Calculated properties

formula & symmetry & case & functional & remark & result \\
\hline
HfF$_4$ bulk phase & C2/c & etch reaction HfF4(s) + 3 Htfac(g) → HfF(tfac)3(g) + 3 HF(g) (tfac = trifluoroacetylacetonate) & HSE06-D3(BJ)//r²SCAN+rVV10 & only r2SCAN+rVV10 has a lab check's verdict & overall reaction energy per atom removed 2.01 eV \\
anatase TiO2 (I41/amd) with Ta on 3.12% of the Ti sites (9.1×10²⁰ cm⁻³) & - & periodic array of neutral dopants, at the undoped r2SCAN lattice, no spin-orbit coupling & r2SCAN & not checked against measurements & Fermi energy referenced to the CBM (RBA, dopant-free host, same electron density) 0.317 eV; rigid-band DOS at E$_F$ of the host at the same n-type carrier concentration 5.3e+21 per eV per cm³ \\
dissociative electron attachment to gas-phase TiCl$_4$(NH$_3$) producing TiCl$_4$⁻ and NH$_3$ & - & - & CCSD(T)//ωB97X-D3(BJ) & not checked against measurements; some of this molecule's thresholds have a large triples correction & 0 K thermochemical limit for the reaction -2.07 eV \\
interstitial H atom close to the interface of amorphous SiO$_2$ with single-layer MoS$_2$ & - & 0.4 Å into the monolayer MoS2 from interface 1, bonded to 1 O at charge +1, bonded to 1 S at charge -1 & HISS & one site in one model; its depth differs with its charge; the same calculation in HSE06 missed its lab check & E(+1/0) − E$_v$, 1L-MoS$_2$ 1.56 eV \\